With TASK, we obtain for a near-interface W vacancy in the amorphous HfO$_{2}$/monolayer WS$_{2}$ stack (interface 2, 3.1 Å into the single-layer WS$_{2}$, bonded to 6 S) (remark: one site in one model; one charge is only metastable; the carrier is trapped on other atoms nearby; the same calculation in HSE06 missed its lab check) a CTL (-2/-3) referenced to the VBM of single-layer WS$_{2}$ of 1.89 eV.